Computed values

According to LDA, a neutral P vacancy (site 2 of 5) in GaAl4P5 (space group Cm) (30-atom cell, from the pure elements) (remark: doubtful: it includes the strain energy of another functional's geometry) has an energy of formation of 3.82 eV.
At the PET-OMat-S (machine-learned potential) level, Ge3Si7C2 (space group Cm) shows a V/N of 17.3 A^3/atom.
According to MACE-MPA-0 (machine-learned potential), ordered In0.5Ga1.5O3 (space group Cm) has a V/N of 11.9 A^3/atom.
According to PBE+D3, the point defect Sb_Mg^0 (10-fold site) in Mg4AlSb (space group R-3m) (24-atom cell, from the pure elements) (remark: doubtful: it includes the strain energy of another functional's geometry) has an energy of formation of 0.21 eV.
According to PBE, the (010) surface of InGaPAs (space group Cm) (8.1 Å film) has an ionization energy of 5.04 eV.
Measurements on bulk In2O3 (corundum (α), R-3c) find an optical gap of 3.7 eV. At the HSE06@PBE level, the (0001) surface of corundum-type In2O3 (space group R-3c) (9.8 Å film) shows a calculated band-gap energy of 2.80 eV.
At the r2SCAN level, LaYAl2O6 (space group R32) shows an enthalpy of formation of -3.66 eV/atom.
At the PBEsol level, a (10-10)-oriented Sn3PtTe8 surface (space group P-3m1) (7.4 Å film) shows a work function Φ of 4.85 eV.
According to r2SCAN, F substituting for O (4-fold site) in NaCu7O4 (space group C2/m) (1 in 8) has a calculated widest DOS gap near the Fermi level E_F of 0.618 eV and a calculated HOMO-LUMO energy gap ΔE_HL of 0.000 eV.
At the r2SCAN level, BaFeNiAl9 (space group P-6m2) (remark: doubtful: it includes the strain energy of another functional's geometry) shows an energy of mixing ΔE_mix (reference states: BaFe2Al9 and BaNi2Al9, both in space group P6/mmm) of -34.44 meV/atom.
At the PBE+rVV10L level, the (110) surface of WMo (space group Cmme) (7.7 Å film) (remark: doubtful: it includes the strain energy of another functional's geometry) shows a surface formation energy of 3.65 J/m2.
According to LDA, the point defect Sb_N in h-ScN (space group P6_3/mmc) (1 in 16) has a calculated HOMO-LUMO energy gap ΔE_HL of 0.000 eV.
According to PBE, the (110) surface of zinc-blende HgSe (space group F-43m) (4.4 Å film) has an EA of 4.30 eV.
At the LDA level, Sn3SiGe2C2 (space group P3m1) (remark: doubtful: it includes the strain energy of another functional's geometry) shows an energy of mixing ΔE_mix (reference states: Sn3SiGe4 and Sn3SiC4, both in space group P3m1) of 70.56 meV/atom.
At the rSCAN level, hcp Zn shows a density of states within about 0.4 eV of the Fermi energy of 0.194 states/eV per atom.
At the PBEsol level, Ti2SnO6 (space group C222) shows a mean bond length at the Sn site for 4-fold coordination of 1.937 Å.
According to PBEsol, a neutral Ge vacancy (site 3 of 4) in Ge2Si5 (space group Cm) (42-atom cell, Si-rich) (remark: doubtful) has an energy of formation of 2.96 eV.
At the r2SCAN+D4 level, a sheet of BN shows an EA of 0.79 eV.
According to PBE, a sheet of WMoO6 (space group Pm) (1 layer) (remark: doubtful) has an EA of 7.12 eV.
According to PBE, a (11-20)-oriented HfNbN2 surface (space group P-6m2) (4.6 Å film) has a work function Φ of 3.82 eV.
At the rVV10 level, a sheet of GeBi2Te4 (space group R-3m) (1 layer) shows an EA of 4.41 eV.
At the GFN1-xTB (tight binding) level, NbW3Se3S5 (space group Pm) (remark: doubtful: it relaxed to a cell whose proportions differ from the given one's by over 8%) shows a V/N of 17.3 A^3/atom.
According to PBEsol, Sn6As3I2Cl (space group C2/m) has a density of states within about 0.4 eV of the Fermi energy of 0.138 states/eV per atom.
According to PBEsol, a (100)-oriented Li2PbGeS4 surface (space group I-42m) (13.0 Å film) has a surface formation energy of 0.42 J/m2.